Simulation summary

We ran DFT (r2SCAN) on MgO4Pr2 (space group Cmce) and found that its ΔH_f is -3.38 eV/atom.
When Co2Ag15O3 (space group P-3m1) is calculated with DFT (r2SCAN), the ΔH_f is -0.27 eV/atom.
We ran DFT (r2SCAN) on Ho5In3 (space group Pbam) and found that its ΔH_f is -0.49 eV/atom.
When BeNaP (space group P213) is calculated with r2SCANh, the ΔH_f is -0.42 eV/atom.
When ordered CeSb0.5P0.5 (space group R-3m) is calculated with DFT-PBE, the ΔH_f is -1.26 eV/atom.
We ran r2SCAN+U on K2CaMnCl6 (space group R-3) and found that its ΔH_f is -2.20 eV/atom.
We ran r2SCAN+rVV10 on K2Mg2(CO3)3 (space group P63/mmc) and found that its ΔH_f is -2.10 eV/atom.
When AlCs2F6Li (space group P-3m1) is calculated with DFT (r2SCAN), the ΔH_f is -3.46 eV/atom.
We ran DFT (r2SCAN) on K2NiVCl6 (space group P21/c) and found that its ΔH_f is -1.71 eV/atom.
When Fe5S8Ti (space group R-3m) is calculated with DFT (r2SCAN), the ΔH_f is -0.72 eV/atom.
When Ca4CsP3 (space group P4/mmm) is calculated with HSEsol, the ΔH_f is -0.97 eV/atom.
We ran DFT-PBE on Li2SiZn (space group P63/mmc) and found that its ΔH_f is -0.29 eV/atom.
We ran DFT (r2SCAN) on AgAsPd2 (space group P4/mmm) and found that its ΔH_f is -0.17 eV/atom.
We ran optB86b-vdW on NbI3Br2 (space group P63/mmc) and found that its ΔH_f is -0.53 eV/atom.
We ran DFT (r2SCAN) on Sr2NiIr3 (space group P63/mmc) and found that its ΔH_f is -0.22 eV/atom.
When Ba2CoSbO6 (space group C2/c) is calculated with PBE+U, the ΔH_f is -2.19 eV/atom.
We ran DFT (r2SCAN) on AlPtZr (space group P-62m) and found that its ΔH_f is -1.14 eV/atom.
When ordered Zr0.5Ti0.5Ni3 (space group R-3m) is calculated with DFT (r2SCAN), the ΔH_f is -0.43 eV/atom.
When MgRbSb (space group P63/mmc) is calculated with HSEsol, the ΔH_f is -0.55 eV/atom.
When B3ClO5Sr (space group P-421m) is calculated with DFT (r2SCAN), the ΔH_f is -2.67 eV/atom.
We ran r2SCAN+rVV10 on CoBr2 (space group P-3m1) and found that its ΔH_f is -0.63 eV/atom. In experiments on CoBr2 (P-3m1), the formation enthalpy is -220.9 kJ/mol (C6, 298 K).
We ran r2SCAN+rVV10 on Tl2ZnBr4 (space group Ibam) and found that its ΔH_f is -0.97 eV/atom.
When AuSe2Tl (space group P4/mbm) is calculated with hybrid DFT (HSE06), the ΔH_f is -0.24 eV/atom.
We ran r2SCANh on CaCdHf2O6 (space group Pmn21) and found that its ΔH_f is -3.23 eV/atom.